At the HSE06 hybrid DFT level, Cu4Pd5 (I4/mmm) shows a volume of 14 Å³/atom.
According to GGA-PBEsol, Al3Co4Zn (P4/mmm) has a lowest optical phonon at the zone centre (negative if imaginary) of 124.9 cm⁻¹.
According to r2SCAN+D3(BJ), CH2ClI (Pna21) (external pressure of 4 GPa) (remark: doubtful: two programs disagree under rVV10) has a hole mass (harmonic mean over directions) of 1.294 m_e.
At the vdW-DF level, Hf2Rh3 (I4/mmm) shows a density of states within about 0.2 eV of the Fermi level of 0.584 states/eV per atom.
According to r2SCAN meta-GGA, RhPd4Zn5 (P4/mmm) (+3% uniaxial strain along [001], other dimensions held) has a mean distance to the nearest neighbour of 2.630 Å, a shortest distance from Rh to its first shell of neighbours of 2.602 Å and a longest distance from Rh to its first shell of neighbours of 2.602 Å.
At the MS2 level, AlAsO4 (C2221) (on the lattice of GaAsO4) shows a theoretical band gap of 4.5 eV.
At the HSE06 hybrid DFT level, Zn3Al4Ga (R-3m) (+2.4% shear strain between [1-100] and [11-20]) shows a density of states within about 0.2 eV of the Fermi level of 0.269 states/eV per atom.
At the BEEF-vdW level, AlBa3GeSn2 (Imm2) shows a volume of 36 Å³/atom.
At the HSE06 hybrid DFT level, AlCrF6 (Fm-3m) shows a magnetic moment of 0.4 μB/atom.
At the MACE-MPA-0 (machine-learned potential) level, TiWNbC3 (P3m1) shows a volume of 11 Å³/atom.
According to r2SCAN meta-GGA, GeMnMo (P-62m) (remark: doubtful: it includes the strain energy of another functional's geometry) has a formation energy of 0.0 eV/atom.
At the r2SCAN+rVV10 level, α-MoO3 (Pnma) (+0.8% biaxial strain in the (010) plane) shows an energy relative to the unstrained cell of 0.306 meV/atom and a mean in-plane stress, positive in tension of 0.892 GPa.
At the r2SCAN meta-GGA level, Mg3Ni4Sr2Zn3 (P2/m) shows a volume of 18 Å³/atom.
According to SCAN, MoReS4 (P-6m2) has a magnetic moment of 0.1 μB/atom.
According to GGA-PBEsol, AlLa8TlZn6 (Fmm2) has a formation energy of -0.2 eV/atom.
According to r2SCAN meta-GGA, ordered In1.5Ga2.5C3 (Pm) has a volume of 15 Å³/atom.
At the PET-OMAD-S (machine-learned potential) level, InSr (R-3m) (initial space group R-3m) shows a shear modulus (Hill average) of 19.91 GPa, a Young's modulus (Hill average) of 47.77 GPa, an elastic constant C11 of 54.62 GPa, an elastic constant C12 of 18.95 GPa, an elastic constant C13 of 15.74 GPa and an elastic constant C33 of 35.07 GPa.
According to GGA-PBEsol, Al2GaInP3Sb (Imm2) has an electron effective mass of 0.17 m_e.
According to MACE-MPA-0 (machine-learned potential), B7P4Sb3 (R3m) has an elastic constant C44 of 56.58 GPa, a Poisson's ratio (Hill average) of 0.311, a Vickers hardness (empirical estimate) of 8.903 GPa, a longitudinal speed of sound in a polycrystal of 6.847 km/s, a transverse speed of sound in a polycrystal of 3.587 km/s and an elastic Debye temperature of 488.5 K.
At the HSE06+D3(BJ) level, C6H6N4O2 (P-1) (-1% biaxial strain in the (100) plane) (remark: doubtful) shows a hole mass (harmonic mean over directions) of 4.672 m_e.
At the r2SCAN meta-GGA level, Al3As3Ga4N4 (Imm2) shows a density of states within about 0.4 eV of the Fermi level of 0.084 states/eV per atom.
According to GGA-PBEsol, Fe2MoNi5 (I4/mmm) (remark: doubtful) has a formation energy of 0.0 eV/atom.
At the rev-vdW-DF2 level, Co4Pd (I4/mmm) (+1.5% (100) biaxial strain) shows a magnetic moment of 1.4 μB/atom.
At the r2SCAN meta-GGA level, Cl5K3Mn (I4/mcm) (without spin polarization) shows a lattice constant a of 8.311 Å, a lattice constant c of 14.23 Å, a density of 2.362 g/cm³ and a mean distance to the nearest neighbour of 2.659 Å.
According to MACE-MPA-0 (machine-learned potential), Si6V2W (C222) (+2% strain applied along the [001] axis) has a volume of 13 Å³/atom.
At the r2SCAN meta-GGA level, AgBiC2Zr4 (P-6m2) shows a formation energy of -0.7 eV/atom.
According to HSE06 hybrid DFT, AsHInNa (P63mc) has a formation energy of -0.3 eV/atom.
At the SevenNet-0 (machine-learned potential) level, Ti3CrN4 (R-3m) shows a volume of 10 Å³/atom.
At the GGA-PBEsol level, Co12NbTaTi2 (P4/mmm) shows a density of states within about 0.4 eV of the Fermi level of 1.254 states/eV per atom.
At the r2SCAN meta-GGA level, LaNaO6Pb2 (P4/mmm) shows a density of 7.450 g/cm³, a mean distance to the nearest neighbour of 2.274 Å, a lattice constant a of 4.173 Å, a lattice constant c of 8.607 Å and a mean distance from the Pb site to its 6 nearest neighbours of 2.137 Å.
According to GGA-PBEsol, Hf7Mn2 (C2/m) has a volume of 19 Å³/atom.
According to GGA-PBEsol, Co2GeNi (P4/mmm) (remark: doubtful: it relaxed to a cell whose proportions differ from the given one's by over 8%) has a volume of 11 Å³/atom.